Computed values

P solute atom in the Σ9 (114)/[11̄0] symmetric tilt GB of face-centred cubic Ir, Ir-site substitution, d = 0.5 Å from the GB plane, GB area per solute 1.25 nm²
functional: DFT (r2SCAN)
remark: this method missed its lab check
segregation energy from a substitutional site in bulk Ir (negative if bound): -1.20 eV